Calculations on an O atom (bonded to 4 Zn; 2.85 Å from the defect) at an O vacancy (charge 0; the missing O was bonded to 1 In and 3 Zn; nearest metals In at 1.7 Å, Zn at 1.8 Å, Zn at 1.9 Å, Zn at 2.3 Å and Zn at 3.4 Å) in amorphous In-Zn oxide (In:Zn = 1:3) with DFT-r2SCAN (remark: such values missed their lab check; a learned potential made the glass) yield a C_Q(¹⁷O) of 2.54 MHz and a quadrupolar asymmetry parameter η$_Q$ of 0.53.